Calculated properties

Task: estimate the RPBE on r2SCAN geometries result for vacancy-mediated migration of magnesium in MoP in #187 (on Mo's site, paired with a vacancy of Mo) (remark: not checked against measurements; a structure wasn't relaxed in its final electronic state; a saddle isn't fully relaxed; activation energies built on it missed their lab check).
Answer: E_m in the (001) plane 3.77 eV, upper bound on the migration barrier for three-dimensional diffusion 5.16 eV and highest saddle-point energy for solute jumps, relative to the most stable solute–vacancy pair 0.94 eV

Task: estimate the r²SCAN result for volume diffusion of Cl in fcc Ir (remark: this method missed its lab check).
Answer: E_m(Cl_Ir–V_Ir) 3.19 eV

Task: estimate the PBEsol on r2SCAN geometries result for an extra Rh atom in amorphous Si2N2O (charge +1, Fermi level at mid-gap, mean over cells' lowest sites) (remark: not checked against measurements; a learned potential made the glass; the guest binds to a flaw of the glass in some cells; this method may prefer other sites).
Answer: solution energy relative to bulk Rh 3.22 eV and solution energy relative to an isolated Rh atom -3.45 eV

Q: What does LAK with a full core hole on r2SCAN geometries give for an O atom (neighbours Ga at 1.83 Å (which has 4 O), Ga at 1.89 Å (5 O), Ga at 2.01 Å (6 O)) in Ga2O3 in the amorphous state (defect-free, quenched sample 6, 1 eV broadening, energy scale calibrated to ZnO's measured peak) (remark: such values missed their lab check; a learned potential made the glass)?
A: The E_onset (O K-edge, σ = 0.25 Mb) is 532.78 eV, the centre of gravity of the oxygen K-edge X-ray absorption spectrum over 528–548 eV is 538.83 eV, the O K-edge XAS peak position (1st of 2 peaks) is 536.0 eV and the energy of the 2nd of 2 peaks in the O K-edge XANES is 539.5 eV.